Task: estimate the r2SCAN result for a native O interstitial adjacent to a substitutional Ge impurity at the Si site in α-quartz O2Si (charge state -2).
Answer: QTAIM charge of a single O atom 2.6 Å away from the defect centre -1.62 e, Bader charge of one O atom 3.0 Å from the defect center (lower value of the 2 types at that distance) -1.63 e, O QTAIM charge (single atom, 3.0 Å from the defect centre, higher-valued of 2 site types there) -1.49 e, Bader charge of one O atom 3.2 Å from the defect center (lower value of the 2 types at that distance) -1.63 e, O QTAIM charge (single atom, 3.2 Å from the defect centre, higher-valued of 2 site types there) -1.50 e and QTAIM charge of a single O atom 3.3 Å away from the defect centre -1.63 e

Task: estimate the r2SCAN result for Si on Hf's site in monoclinic HfO2 (space group P21/c) (charge 0, atom: O with 1 Si at 1.64 Å and 2 Hf at 2.07 to 2.17 Å, 1.6 Å from the defect).
Answer: O Bader charge q (ground state) -1.47 e and Bader charge difference Δq of O (defective minus pristine crystal) -0.18 e

Task: estimate the r²SCAN on r²SCAN+rVV10 geometries result for a surface O atom (bonded to 5 Al; 2.1 Å below the adsorbate-free surface's top heavy atom; one of 3 alike) beside reacted SiMeCl3 (split into CH3Cl2Si (on Al and O) and Cl (on Al)) on bare alpha-Al2O3 (0001) (coverage 0.73 × 10¹⁴ cm⁻²) (remark: other products may be lower).
Answer: ground-state QTAIM charge of O -1.70 e, O Bader charge (core-hole state, incl. hole charge) -0.99 e and CLS_max − CLS_min for O 1s over like atoms (initial state) 0.28 eV

Q: What does r²SCAN on r²SCAN+rVV10 geometries give for a surface O atom (bonded to 3 Mo, and to Si of the adsorbate; 0.3 Å above the adsorbate-free surface's top heavy atom) beside reacted Si(nPr)Cl3 (split into C3H7Cl2Si (on O) and Cl (on Mo)) on 0.5 ML O(3-fold hollow)/Mo(110)-(2×1) (coverage 0.89 × 10¹⁴ cm⁻²) (remark: other products may be lower)?
A: The ground-state QTAIM charge of O is -1.45 e and the O Bader charge (core-hole state, incl. hole charge) is -0.92 e.